Sb_Ge in free-standing puckered monolayer GeSe | dielectric-dependent range-separated hybrid r²SCAN (remark: one charge is never the lowest in HSE06 (negative U); such values missed their lab check) | (0/+) thermodynamic transition level above the valence band edge: 1.34 eV | donor ionization energy (0/+): 1.31 eV | (+1/0) charge transition level relative to the vacuum level: -4.17 eV | acceptor ionization energy (−/0): 1.46 eV | (−/0) thermodynamic transition level below the conduction band edge: 1.20 eV | (0/-1) charge transition level relative to the vacuum level: -4.06 eV
gaseous CH2NMe2⁻, singlet, anion of: dimethylaminomethyl radical | ωB97X-D3(BJ) (remark: the ion is at best metastable) | shortest carbon–hydrogen bond length: 1.095 Å | longest C-H bond: 1.112 Å | shortest carbon–nitrogen bond length: 1.441 Å | longest C-N bond: 1.495 Å
glassy InGaZnO4, O atom (bonded to 1 In, 1 Ga and 1 Zn; to 1 In, 1 Ga and 2 Zn without the defect; 2.42 Å from the defect) at an O vacancy holding one H (charge +1; as H on metal; the missing O was bonded to 3 In and 1 Ga; nearest metals In at 2.2 Å, Ga at 2.3 Å, In at 2.3 Å, In at 2.7 Å and Ga at 3.6 Å) | LAK on r²SCAN geometries (remark: such values missed their lab check; a learned potential made the glass) | ¹⁷O quadrupole coupling C_Q (eQV_zz/h): 5.02 MHz
w-Ga0.75Sc0.25N:Al with Al at 25% of cation sites, 0 GPa, Ga24Sc12Al12N48 quasirandom supercell, single configuration | GGA-PBEsol (remark: not checked against measurements) | c-axis longitudinal acoustic velocity with piezoelectric stiffening: 7.63 km/s
180° polarization domain wall on (11-20) in wurtzite-structure Al0.917Gd0.083N, armchair 180° wall, one random site decoration, 240 sites | PBEsol on r²SCAN+rVV10 geometries (remark: not checked against measurements) | σDW: 239 mJ/m² | mean DW migration barrier, planar wall, per step: 252 mJ/m²
the gas-phase dissociation TiMeF⁻ → TiMe⁻ + F | ωB97M-V//ωB97X-D3(BJ) (remark: not checked against measurements) | ΔE of dissociation at 0 K: 6.37 eV
a-In-Zn-O (cation ratio In:Zn = 1:1), O atom (bonded to 2 In and 2 Zn; 2.81 Å from the defect) at interstitial H (charge +1; as a hydroxyl; nearest metals In at 2.5 Å, In at 2.6 Å, In at 2.9 Å, In at 3.2 Å and Zn at 3.2 Å) | r²SCAN (remark: such values missed their lab check; a learned potential made the glass; includes a lasting rearrangement of the glass) | ¹⁷O quadrupole coupling C_Q (eQV_zz/h): -2.08 MHz | EFG asymmetry parameter η: 0.74
bond scission in a free Ag(O2CH) molecule yielding Ag and O2CH | r²SCAN-D4//ωB97X-D3(BJ) (remark: not checked against measurements) | bond dissociation energy (BDE) at 0 K: 2.85 eV
Al(CH3)2F(ads) on W(110) | rev-vdW-DF2 (remark: this method missed its lab check on binding energies; a bond is so stretched that an adsorbate may be little more than its pieces; some starts fell apart, so it may be short-lived) | adsorption Gibbs free energy ΔG_ads(T, p) at T = 200 °C and p = 10 Pa, harmonic approximation: -0.57 eV | adsorption Gibbs free energy ΔG_ads(T, p) at T = 300 °C and p = 10 Pa, harmonic approximation: -0.27 eV | adsorption Gibbs free energy ΔG_ads(T, p) at T = 400 °C and p = 10 Pa, harmonic approximation: 0.02 eV
amorphous In-Ga-Zn oxide (In:Ga:Zn = 2:1:3), O atom (bonded to 3 In and 1 Zn; 2.79 Å from the defect) at an O vacancy holding two H (charge 0; as two H on metals; the missing O was bonded to 1 In and 2 Zn; nearest metals Zn at 2.2 Å, In at 2.2 Å, Zn at 2.4 Å, In at 2.9 Å and Zn at 3.2 Å) | r²SCAN (remark: not checked against measurements; a learned potential made the glass; with the core hole its sign may differ) | O 1s binding energy shift in the initial-state approximation, relative to the O mean in the pristine film: 0.21 eV | initial-state chemical shift of the O 1s XPS binding energy from the same atom's defect-free value: -0.02 eV
bare Mo(110), Ru atom (in C8H10O2Ru; bonded to 6 C, and to 2 Mo of the surface) of reacted tricarbonyl(2,3-dimethylbutadiene)ruthenium (split into C8H10O2Ru (on Mo) and CO (on Mo)), coverage 0.89 per nm² | r²SCAN ΔSCF on r²SCAN+rVV10 geometries (remark: not checked against measurements; other products may be lower; less sure for a transition metal in a compound) | core-level Ru 3d5/2 binding-energy shift (relative to Ru bonded to 7 C in gaseous Ru(dmbd)(CO)3, after adding the adsorbate-free surface's work function): -2.36 eV | initial-state part of the Ru 3d5/2 shift (relative to Ru bonded to 7 C in gaseous Ru(dmbd)(CO)3, after adding the adsorbate-free surface's work function): 0.24 eV | final-state (screening) part of the Ru 3d5/2 shift (relative to Ru bonded to 7 C in gaseous Ru(dmbd)(CO)3, after adding the adsorbate-free surface's work function): -2.60 eV
bare Ru(0001) slab, reaction Ru(tmm)(CO)3 → Ru(tmm)(CO)2* + CO* (Ru(tmm)(CO)3 = tricarbonyl(trimethylenemethane)ruthenium) at a full inhibitor layer of (dimethylamino)trimethylsilane (bound by SiMe3(NMe2) → SiC5H14N* + ½ H2; 1.9 per nm²), less one molecule per cell,, A = 1.57 nm² per cell | r²SCAN+rVV10 (remark: not checked against measurements) | E(adsorbed products) − E(separated reactants): -3.65 eV